crystal  space group  system  functional  electron affinity [eV]
GaAlP2  P3m1  (11-20) surface, 3.9 Å film  GGA-PBE  3.77
Ca3SSe2  P-6m2, No. 187  (11-20) surface, 10.2 Å film  revPBE+D3(BJ)  2.27